{"compound": "diamond cubic Si", "space_group": "Fd-3m, #227", "system": "complex of gold on a lattice site and vanadium at an interstitial site, in its lowest form at each charge", "method": "DD-r2SCAN", "lowest principal value of the elastic dipole (positive if it expands the crystal) (charge -1, Fermi level at the valence band top) [eV]": 3.0, "middle principal value of the elastic dipole (positive if it expands the crystal) (charge -1, Fermi level at the valence band top) [eV]": 3.0, "highest principal value of the elastic dipole (positive if it expands the crystal) (charge -1, Fermi level at the valence band top) [eV]": 10.2}
{"compound": "α-cristobalite SiO2(101) with a single-silanol density of 4.9 nm⁻²", "system": "band of the Hf-O stretch of OH bonded to Hf (mixed with the motion of the slab's own bonds; the higher in wavenumber of 2 such; one mode per cell) at the reacting site before the step O-Hf(C5H5)(OH)2* + H2O → O-Hf(OH)3* + CpH (earlier: HfCp(NMe2)3 binds at O-H and loses NMe2 as HNMe2, then H2O replaces the grafted group's NMe2 with OH, releasing HNMe2 (twice)), 1.6 nm² cell", "method": "r2SCAN+rVV10", "remark": "such values missed their lab check in r2SCAN+rVV10; less sure, as it couples to atoms that were held", "harmonic wavenumber [cm-1]": 676}
{"compound": "Re", "space_group": "P63/mmc", "system": "O migration by the interstitial mechanism", "method": "r2SCAN+rVV10 on rescaled r2SCAN geometries", "remark": "the same calculation in r2SCAN missed its lab check on diffusivities; reaching this path from the most stable site may cost more", "migration barrier for diffusion in three dimensions (without zero-point energy) [eV]": 1.54, "migration barrier for diffusion in three dimensions (with zero-point energy from r2SCAN) [eV]": 1.49}
{"compound": "monoclinic ZrO2", "space_group": "P21/c", "system": "Fe on Zr's site, net spin 6 μB at charge +2 and 5 μB at charge +1", "method": "DD-r2SCAN", "remark": "such values missed their lab check", "vertical emission energy if radiative (electron capture at charge +2) [eV]": 3.92}
{"compound": "amorphous InGaZnO4", "system": "Zn atom (bonded to 4 O; to 3 O without the defect; 2.56 Å from the defect) at interstitial H (charge +1; as a hydroxyl; nearest metals Zn at 2.6 Å, In at 2.6 Å, Ga at 2.6 Å, In at 2.7 Å and Zn at 2.8 Å)", "method": "r2SCAN meta-GGA", "remark": "not checked against measurements; a learned potential made the glass; includes a lasting rearrangement of the glass; without the cell's charged background, about 0.2 eV higher per unit of positive charge; with the core hole its sign may differ", "initial-state Zn 1s binding-energy shift (relative to its element's mean in the defect-free film) [eV]": 0.20, "initial-state Zn 1s binding-energy shift (relative to the same atom without the defect) [eV]": -0.71}
{"compound": "wurtzite BeO", "system": "substitutional arsenic impurity at the oxygen site, neutral, 1 unpaired electron, 1e20 defects/cm³", "method": "HSE06 (partly with r2SCAN force constants) + T-matrix and Boltzmann transport", "remark": "the same calculation in r2SCAN missed its lab check; leaves out scattering by the defect's spin or reorientation; from a small supercell, whose images affect the defect strongly", "lattice thermal conductivity at 300 K (perpendicular to c) [W/(m K)]": 124, "lattice thermal conductivity at 300 K (along c) [W/(m K)]": 135}
{"compound": "the gas-phase dissociation ZrH(vinyl)3 → ZrH(vinyl)2 + C2H3", "method": "ωB97M-V//ωB97X-D3(BJ)", "remark": "not checked against measurements", "bond dissociation energy at 0 K [eV]": 3.45}
{"compound": "InF3 + CH3SH → In(CH3S)F2 + HF protolysis transition state in the gas phase", "system": "singlet path", "method": "ωB97X-D3(BJ)", "magnitude of the imaginary frequency [cm-1]": 837, "total Hirshfeld charge on the first reactant's atoms [e]": -0.19}
{"compound": "reactant complex of the gas-phase oxidative addition IrCp + HCl → IrHCpCl", "system": "triplet", "method": "PBE0-D3(BJ)//ωB97X-D3(BJ)", "remark": "not checked against measurements; strong spin-orbit coupling is left out", "enthalpy at 298 K relative to the separated reactants [kJ/mol]": -92.1}
{"compound": "single Sn impurity atom in H-free SiOC glass with 9% C", "system": "charge 0, mean over cells' lowest sites", "method": "DD-PBE0 on r2SCAN geometries", "remark": "not checked against measurements; the glass is a bond-switching model", "solution energy (against a free Sn atom) [eV]": -1.83}
{"compound": "Si vacancy near the SiO2/4H-SiC(0001) and (000-1) interfaces", "system": "0.7 Å into the 4H-SiC from interface 1, the Si face, (0001), of 4H-SiC against SiO2", "method": "HSE06 hybrid DFT", "remark": "one site in one model; a metastable level; includes a wider rearrangement of the stack; its rebonding leaves an atom further out short of a bond; a broken-symmetry spin state; this method missed its lab check", "transition level above valence band of 4H-SiC (-1/-2) [eV]": 2.06}
{"compound": "gaseous Mg(OH)(OMe)", "system": "name: hydroxo(methoxo)magnesium", "method": "G0W0@ωB97X-D3(BJ)//ωB97X-D3(BJ)", "binding energy of occupied level 1 (counted from the highest, with levels of like energy grouped) [eV]": 10.0}